Computed values

Al- and Cl-doped o-Hf0.5Zr0.5O2 (Pca2₁), Al on 6.25% of cation sites and Cl on 3.12% of anion sites, mechanically free, single Hf15Zr15Al2O62Cl2 SQS, monodomain, long axis as 1, polarization as 3, sign of P taken from the fluorite reference by GGA-PBEsol (remark: not checked against measurements) -> substrate-clamped piezoelectric response d33,f along c -5.27 pm/V
a-Si2N2O bearing 1.7 NH2, 3.4 OH and 3.4 NH nm⁻², after adsorption of 5.1 HF nm⁻², removal of one surface atom as SiF4(g), lateral cell area of 1.18 nm² by RPBE//r2SCAN+rVV10 (remark: not checked against measurements; a rebuilt layer, which a real surface needn't reach; an upper bound; one patch of a glass that a learned potential made; the starting surface has a lower form) -> ΔE_rem (minimum over sites found, any ligands supplied by the surface) 3.37 eV
Si on Ga's site with added H near the interface of pseudomorphic Al0.25Ga0.75N on GaN(0001), 4.2 Å into the Al0.25Ga0.75N from interface 1, the Ga face, (0001), of GaN against Al0.25Ga0.75N by TASK (remark: one site in one model; a metastable level in HSE06; the passivant doesn't stay bonded at the defect; the same calculation in HSE06 missed its lab check) -> thermodynamic charge-state transition energy (+1/0) from the valence band top of GaN 0.79 eV
bare Ir(111), Cl atom (bonded to W; Cl-W 2.31 Å) of intact adsorbed WCl6, coverage 0.98 per nm² by r2SCAN on r2SCAN+rVV10 geometries (remark: at best metastable, as a reacted form is lower) -> Bader charge on Cl in the ground state -0.45 e, final-state partial charge on Cl from Bader analysis, including the charge of the core hole 0.05 e, extra electrons in the adsorbate's Bader volumes with the core hole relative to the ground state (overestimate of charge transfer) 0.74
(111) facet of SrF2, reaction Sr(CF3COO)* + F* → Sr vacancy + SrF(CF3COO)(g) at a top Sr atom (originally bonded to 7 F), lateral cell area of 1.29 nm² by HSE06-D3(BJ)//r2SCAN+rVV10 (remark: not checked against measurements) -> E_des(etch product) 6.24 eV
Si(110) with adsorbed H covering the rest of the surface, band of the Si-Cl stretch of Cl bonded to Si (mixed with the motion of the slab's own bonds; one mode per cell) at the reacting site after the step GaCl3(g) → GaCl2* + Cl* (at two bonded surface atoms (bare Si and bare Si)), lateral cell size 1.3 nm² by rev-vdW-DF2 (remark: the product may have lower forms) -> average length of the bonds undergoing the stretching vibration 2.109 Å
V_O near the SiO2/Al0.25Ga0.75N interface on the polar faces of Al0.25Ga0.75N, 3.0 Å into the amorphous SiO2 from interface 1, the metal face, (0001), of Al0.25Ga0.75N against SiO2, total charge 0, reaction: Si-Si + H2 → Si-H + H-Si by HSE (remark: one path at one site in one model; an end point may not be fully relaxed; not checked against measurements) -> relative energy of the initial state (zero: separated neutral site and H2 gas molecule) 0.76 eV, energy at the top of the minimum-energy path relative to the unreacted neutral site and isolated H2 1.37 eV, energy of the final state with respect to the neutral site plus free H2 -0.56 eV
V_Si defect in the near-interface region of SiO2-on-Si0.75Ge0.25(110) with Si0.75Ge0.25 pseudomorphically strained to Si, 0.8 Å into Si0.75Ge0.25 from interface 2, local environment 1 O + 3 Si by HISS (remark: one site in one model; includes a wider rearrangement of the stack; not converged with the cell's size; the same calculation in HSE06 missed its lab check) -> thermodynamic charge-state transition energy (0/-1) from the valence band top of Si0.75Ge0.25 1.10 eV
indium phosphide, complex of a vacancy on the In sublattice and interstitial H, charge -1, spin 1/2, about Cs symmetry, nucleus: H with 1 P at 1.42 Å, part of the defect, 3.41 Å from the atom with the most spin by HSE -> ¹H isotropic hyperfine coupling constant 0.80 MHz, axial component b of the ¹H hyperfine tensor (with A∥ = a + 2b) 2.01 MHz, integrated spin magnetization in the atom's Voronoi volume 0.013 electrons
amorphous In-Zn-O with In:Zn = 1:2, O atom (of a hydroxyl; neighbours Zn at 1.96 Å (which has 5 O), Zn at 2.02 Å (4 O), Zn at 2.03 Å (4 O); H at 0.968 Å; 0.97 Å from the defect) at interstitial H (charge +1; as a hydroxyl; nearest metals Zn at 2.5 Å, Zn at 2.6 Å, Zn at 2.6 Å, Zn at 2.7 Å and Zn at 2.9 Å), broadened by 1 eV, energy scale aligned to the experimental peak of ZnO by r2SCAN with half a core hole (remark: such values missed their lab check; a learned potential made the glass) -> O K-edge absorption threshold (taken at a cross-section of 0.25 Mb) 534.15 eV, E_centroid (O K-edge XAS, 528–548 eV) 540.61 eV, 1st peak energy in O K-XANES (of 3 peaks) 538.9 eV, energy of the 2nd of 3 peaks in the O K-edge XANES 544.0 eV, energy of the 3rd of 3 peaks in the O K-edge XAS spectrum 545.9 eV
amorphous In-Ga-Zn-O (In:Ga:Zn = 3:2:1), Ga atom (neighbours O at 1.80, 1.89 and 1.90 Å; nearest metal Zn at 2.66 Å; 1.83 Å from the defect) with the most spin in its sphere at an O vacancy with one H 3.4 Å away (charge 0; as H on metal; the missing O was bonded to 1 Ga and 3 Zn; the metals nearest to the vacant site are Zn at 1.7 Å, Ga at 1.8 Å, Zn at 2.0 Å, In at 3.2 Å and Ga at 3.5 Å) by LAK on r2SCAN geometries (remark: a learned potential made the glass; this form is never the stable one in HSE06) -> s-channel spin population in the atom's projector augmented-wave sphere 0.089 electrons, p-electron spin moment of the atom within its PAW sphere 0.113 electrons, n_d↑ − n_d↓ in the atom's PAW sphere 0.009 electrons
clean amorphous Al2O3, O atom (bonded to C, and to Al of the surface) of intact adsorbed acetylacetone (enol), adsorbate coverage of 0.90 per nm² by HSE06 ΔSCF on r2SCAN+rVV10 geometries (remark: one small patch, and a learned potential made the glass; at best metastable, as a reacted form is lower) -> O 1s core ionization energy (relative to the vacuum level of the surface with no adsorbate, calibrated using one experimental peak) 537.37 eV, ΔE_B(O 1s) relative to the substrate line 0.55 eV
interstitial Cu solute atom in hydrogenated amorphous silicon carbonitride SiCN:H (21% H), +1 charge state, average over supercells by r²SCAN (remark: the glass is a bond-switching model; the guest binds to a flaw of the glass in some cells) -> q_Bader(Cu) at the starting point of migration 0.54 e, total magnetisation at the starting point of the migration path 0.0 μB, NN distance of Cu (initial state, IS, of the migration path) 2.00 Å, lattice strain energy of the amorphous network before the migration jump 0.05 eV
gaseous ZrClI, name: chloroiodozirconium by binary-encounter-Bethe (BEB) theory on G0W0 levels//ωB97X-D3(BJ) (remark: not checked against measurements) -> Maxwellian electron-impact ionization rate coefficient at T_e = 2 eV 1.1e-15 m³/s, Maxwellian electron-impact ionization rate coefficient at T_e = 3 eV 6.6e-15 m³/s, Maxwellian electron-impact ionization rate coefficient at T_e = 5 eV 3.3e-14 m³/s, Maxwellian electron-impact ionization rate coefficient at T_e = 10 eV 1.4e-13 m³/s
antiparallel AbbA CbbC stacking of bilayer GaSe-prototype AlTe, stacking sequence read from the bottom up, capital letters denote anions by LDA (remark: not checked against measurements) -> E_v vs. top-surface vacuum level -5.146 eV, conduction band edge with respect to the vacuum level above the slab -3.871 eV
aqueous SiF3-C(SiH3)3 + F⁻ reaction (Si-C cleavage, SiC or SiCO cluster model), plus 3 explicit H2O, etchant conc. 1 M, proceeding associatively by ωB97M-V/C-PCM//B3LYP-D4 (remark: this method missed its lab check; no saddle was found, so a constrained structure stands in for it) -> Gibbs energy of the third transition state relative to the separated reactants (Si-C breaks, 25 °C) 73.6 kJ/mol